Calculated properties

Q: What does HSE06 give for the Ga_Al[0] defect in BaGaAl in P4/nmm (relative to the pure elements, supercell of 24 atoms) (remark: doubtful: it includes the strain energy of another functional's geometry)?
A: The formation energy is -0.1 eV.

Q: What does vdW-DF-C09 give for a sheet of ScInSnF6 in P3 (2 layers) (remark: doubtful)?
A: The electron affinity is 5.5 eV.

Q: What does optB88-vdW give for a 2D sheet of ZrPt2Se5Te in Cm (3 monolayers)?
A: The computed band gap is 0.4 eV.

Task: estimate the SOGGA result for a 2D sheet of HfZrS2Se2.
Answer: ionization potential 5.8 eV